DFT results

M-phase (P21/c) Hf0.5Zr0.5O2 (111) film with 6 layers of metal ions and vacuum on both sides, Hf and Zr in alternate planes, bare, doped with 1 Ge for Hf per 49 Å² cell, dopants in the middle layers by one-shot HSE06 on r2SCAN+rVV10 orbitals and geometries (remark: not checked against measurements; the k-mesh can miss a band edge) -> surface ionization potential on the side where the vacuum level lies higher 7.92 eV, ionisation energy on the lower-vacuum-level side 7.69 eV, depth of the conduction band minimum below the higher of the two surface vacuum levels 2.80 eV, depth of the conduction band minimum below the lower of the two surface vacuum levels 2.57 eV, computed energy gap (counting any surface states) 5.12 eV
tetragonal Al3Hf [I4/mmm], 0.2 at.% excess Al, D022 structure by PBEsol + dilute-defect thermodynamics (remark: the same calculation in r2SCAN missed its lab check on diffusion in compounds) -> Ea,eff for V_Al-mediated diffusion along [001] at 300 °C (formation + migration) 3.88 eV, total effective activation energy Qc for diffusion parallel to the c axis by the Al antisite/vacancy defect pair at 300 °C, sum of formation and migration terms 4.71 eV, total effective activation energy Qc for diffusion parallel to the c axis by the Hf antisite/vacancy defect pair at 300 °C, sum of formation and migration terms 7.06 eV, Ea,eff for Al_i-mediated diffusion along [001] at 300 °C (formation + migration) 1.98 eV
MnCl2(10-14), reaction Mn(CH3CN)2* + 2 Cl* → Mn vacancy + MnCl2(CH3CN)2(g) at a top Mn atom (originally bonded to 5 Cl), 1.58 nm² cell by r2SCAN+rVV10 (remark: not checked against measurements; a state may be metastable) -> energy change on desorption of the etch product 2.68 eV
Re_6 cluster on monolayer MoS2, lowest form found, unreacted with the surface by DFT (PBEsol) (remark: the same calculation in r2SCAN+rVV10 missed its lab check; the intact adatom is only metastable; the program warned about an electronic state) -> binding energy of one atom to the rest of the adsorbed cluster, relative to an isolated adatom (positive if bound) 4.16 eV
reaction Al(hfac)Cl* → AlCl* + hfac* on Al/Cu-terminated η2-CuAl(001) (axes b < c < a), hfac: hexafluoroacetylacetonate by harmonic transition-state theory on optB88-vdW//rev-vdW-DF2 (remark: the same calculation in rev-vdW-DF2 missed its lab check on barriers; the saddle has no imaginary mode on a rigid slab; the barrier may be too low, as DFT didn't follow the whole path) -> log10(kf/s⁻¹) at 200 °C -4.1, log10(kf/s⁻¹) at 300 °C -1.0, log10(kf/s⁻¹) at 400 °C 1.2, log10 of the backward rate constant in site⁻¹ s⁻¹ at 300 °C and unit coverages 6.8
amorphous In-Ga-Zn oxide (In:Ga:Zn = 2:1:3), O atom (bonded to 2 In and 1 Zn; to 3 In and 1 Zn without the defect; 1.62 Å from the defect) at interstitial H (charge -1; as a hydroxyl; nearest metals Zn at 2.6 Å, Zn at 2.6 Å, In at 2.6 Å, In at 2.8 Å and In at 2.8 Å) by r2SCAN meta-GGA (remark: not checked against measurements; a learned potential made the glass; it may ionize in a larger cell; metals trap two of the electrons, and in HSE06 such forms are almost never as stable as charge +1; includes a lasting rearrangement of the glass; without the cell's charged background, about 0.2 eV higher per unit of positive charge; with the core hole its sign may differ) -> O 1s binding energy shift in the initial-state approximation, relative to the O mean in the pristine film -0.17 eV, change in the atom's initial-state O 1s binding energy on introducing the defect 0.14 eV
gas-phase conversion of SiCl2(OCH3)2 to SiCl(OCH3)3 via protonolysis by CH3OH with release of HCl by ωB97X-D3(BJ) -> entropy change of the reaction at 298 K and 1 bar -17.7 J/(mol K), ZPE contribution to the enthalpy of reaction -8.7 kJ/mol
the reaction Ru(Me-amd)2(CO)2* → Ru(Me-amd)(CO)2* + Me-amd* on Al-terminated RuAl(100) precovered with 1.9 Me-amd per nm², 1.61 nm² cell, Me-amd: N,N'-dimethylacetamidinate by rev-vdW-DF2 (remark: this method missed its lab check on clean surfaces' barriers; the clean surface was searched harder than the layer; DFT didn't follow the whole path; the clean surface's value is doubtful) -> transition-state destabilization relative to the clean surface, both energies referenced to the gas (positive = less stable) -0.09 eV
MgO, C_O center, net spin 1 μB at charge +3 and 2 μB at charge +2, in a metastable form at charge +2 by HSE06 hybrid DFT (remark: it has rearranged away from the named sites; one charge is never the lowest (negative U)) -> transition level ε(+3/+2) measured from the VBM 4.01 eV, transition level ε(+3/+2) measured down from the CBM 2.53 eV
Mg-substituted polar orthorhombic ZrO2 with Mg on 3.12% of cation sites, having compensating vacancies on 1.56% and uncompensated vacancies on 3.12% of its O sites, stress-free, one quasi-random Zr31MgO61 cell, uniform polarization reversal through the tetragonal structure by DFT-LDA (remark: the same calculation in r2SCAN+rVV10 missed its lab check; real films switch at far lower fields) -> forward-switching intrinsic Ec, from the steepest gradient of the energy–polarization path 9.9 MV/cm, intrinsic coercive field from the maximum slope of the switching path, backward 7.4 MV/cm
amorphous In-Ga-O with In:Ga = 1:2, O atom (bonded to 1 In and 2 Ga; 3.29 Å from the defect) at interstitial H (charge -1; as a hydroxyl; nearest metals Ga at 2.3 Å, Ga at 2.4 Å, Ga at 2.6 Å, Ga at 3.0 Å and In at 3.3 Å) by r2SCAN meta-GGA (remark: such values missed their lab check; a learned potential made the glass; metals trap two of the electrons, and in HSE06 such forms are almost never as stable as charge +1) -> ¹⁷O C_Q 4.54 MHz, asymmetry parameter η of the electric field gradient tensor 0.74
the gas-phase protolysis HfF4 + HN(CH3)2 → Hf(N(CH3)2)F3 + HF by collision-limit rate theory on PW6B95-D3(BJ)//ωB97X-D3(BJ) (remark: the same calculation in ωB97M-V missed its lab check on rates; no saddle was found, and the real rate may be far lower; the pair may be trapped as a complex; a second search found a slower path, over a saddle) -> base-10 logarithm of an upper limit to the limiting high-pressure rate constant k∞ in cm³ molecule⁻¹ s⁻¹ at 100 °C -23.6, base-10 logarithm of an upper limit to the limiting high-pressure rate constant k∞ in cm³ molecule⁻¹ s⁻¹ at 200 °C -20.6, base-10 logarithm of an upper limit to the limiting high-pressure rate constant k∞ in cm³ molecule⁻¹ s⁻¹ at 300 °C -18.7, base-10 logarithm of an upper limit to the limiting high-pressure rate constant k∞ in cm³ molecule⁻¹ s⁻¹ at 400 °C -17.3
[Ge(H2SiO4)(OH)4]2- + H4SiO4 = [Ge(H3SiO4)2(OH)4]2- (aqueous), ligand, in any protonation state: silicate by r2SCAN-D4/SMD//B3LYP-D4 with 12 explicit outer waters (remark: not checked against measurements, and ωB97M-V/SMD's mean absolute error on binding constants is 2.5 log units) -> log10 equilibrium constant (25 °C) 0.9
amorphous In-Ga-O with In:Ga = 1:5, 11 O atoms (those within 4 Å of the defect) at an O vacancy holding one H (charge -1; as H on metal; the missing O was bonded to 3 Ga; nearest metals Ga at 1.6 Å, Ga at 1.8 Å, Ga at 2.5 Å, Ga at 3.4 Å and Ga at 3.6 Å) by r2SCAN meta-GGA (remark: not checked against measurements; a learned potential made the glass; metals trap two of the electrons, and in HSE06 such forms are almost never as stable as charge +1; without the cell's charged background, about 0.2 eV higher per unit of positive charge) -> mean initial-state O 1s core-level shift (CLS) in binding energy vs. the same atoms without the defect -0.20 eV
the reaction Pt(CH2CHCH2)2* → Pt(CH2CHCH2)(CH2CHCH)* + H* on Si-terminated PtSi(011) (axes b < a < c) precovered with 17.7 Pt per nm², 1.58 nm² cell by RPBE//rev-vdW-DF2 (remark: DFT didn't follow the whole path; it binds differently on the clean surface) -> transition-state destabilization relative to the clean surface, both energies referenced to the gas (positive = less stable) 1.40 eV
Si28B6P4O75 glass (a borophosphosilicate with Si, B and P in the atomic proportions 14:3:2), reaction B-O + HBr → B-Br + H-O of one molecule with one B-O bond, at one 1.38 Å bond picked for a low transition state, with the attacked B bonded to 3 O, and the leaving O to 1 B and 1 Si at an angle of 127° to the bond by rev-vdW-DF2 on r2SCAN+rVV10 geometries (remark: the same calculation in r2SCAN+rVV10 missed its lab check on reaction energies; the glass is a bond-switching model) -> reaction energy ΔE referenced to the isolated molecule and the bare glass, negative if favorable 0.13 eV
amorphous In-Ga-O with In:Ga = 2:1, H atom (of a hydroxyl; nearest O at 0.977 and 1.98 Å; its O has Ga at 2.02 Å (which has 5 O), In at 2.14 Å (4 O), In at 2.48 Å (6 O)) at interstitial H (charge -1; as a hydroxyl; nearest metals Ga at 2.5 Å, In at 2.5 Å, In at 2.9 Å, In at 2.9 Å and Ga at 2.9 Å) by HSE06 on r2SCAN geometries (remark: such values missed their lab check, which had only other elements; a learned potential made the glass; metals trap two of the electrons, and in HSE06 such forms are almost never as stable as charge +1; includes a lasting rearrangement of the glass) -> ²H quadrupole coupling constant C_Q 0.258 MHz, asymmetry parameter η of the electric field gradient tensor 0.04
bare rutile TiO2(110), ordered monolayer of the phosphonic acid C10H6F17O3P (R-PO(OH)2 → RPO3H* + H*, R = 1H,1H,2H,2H-perfluorodecyl, H* on a surface anion), 2.61 molecules per nm², 1 per cell by optB88-vdW on rev-vdW-DF2 geometries (remark: this kind of calculation missed its lab check; sensitive to the slab's thickness; such changes were mostly too negative) -> change in work function after coating, taken as the vacuum-level step with band bending neglected 0.27 eV
SiHN(C(CH3)(NCH3))(CH3) adsorbate on the Ni/Si-terminated NiSi (010) facet (Miller indices for b < a < c) by rev-vdW-DF2 -> shortest N–Si bond length between adsorbate and surface 1.78 Å, shortest C–Si bond length between adsorbate and surface 2.02 Å, shortest N–Ni bond length between adsorbate and surface 2.12 Å, shortest Si–Ni bond length between adsorbate and surface 2.25 Å, nearest-neighbor distance from adsorbate Si to surface Si 2.27 Å, longest intra-adsorbate C-N bond length 1.53 Å
zircon (ZrSiO4), (F_O + V_Zr) complex, charge 0, spin 1/2, about C1 symmetry, nucleus: O with 1 Si at 1.61 Å and 2 Zr at 2.15 to 2.28 Å, 2.72 Å from the atom with the most spin by r2SCAN on HSE06 geometries (remark: this charge is never the stable one; the sign means little, as η is near 1) -> nuclear quadrupole coupling constant of ¹⁷O -2.38 MHz
a-C:H (36 at.% H, C96H54), reaction C=C + HCl → C(Cl)-CH of one molecule with one C=C bond, at one 1.34 Å bond picked for a low transition state, with the attacked C bonded to 3 C, and the double bond's other C to 1 H and 2 C at angles of 119° and 126° to the bond by PBE0-D3(BJ) on r2SCAN+rVV10 geometries (remark: not checked against measurements; the glass is a bond-switching model) -> pre-reaction complex (PRC) formation energy from the free gas molecule and the empty glass host -0.21 eV
hydrolytic cleavage of the silicon–nitrogen bond of the SiBN model compound SiF3-NHBH2 by H2O in an aqueous medium, 3 further explicit waters, in pure water, associative path by B3LYP-D4/C-PCM (remark: this method missed its lab check; ωB97M-V's Si-N barriers are far below those from measured etch rates) -> ΔG(lower → upper point) at T = 25 °C using the barrier-determining pair from ωB97M-V 45.3 kJ/mol
α-Al2O3 [R-3c], C on Al's site next to C on Al's site, charge +4, Ci symmetry by r2SCAN meta-GGA -> 2nd smallest bond length r(C–O) at the defect centre 1.264 Å, d_min(C–O) at the defect 1.264 Å, net μ_spin 2 μB
orthorhombic HfO2 [Pca2_1], (Sc_Hf + Ti_Hf) complex, charge 0, spin 1/2, about C1 symmetry, nucleus: Sc with 7 O at 2.05 to 2.38 Å, part of the defect, 2.38 Å from the atom with the most spin by PBEsol on HSE06 geometries (remark: a lower, rearranged state exists; the electron may be partly the host's own) -> spin density integrated over the atom's Voronoi cell -0.005 electrons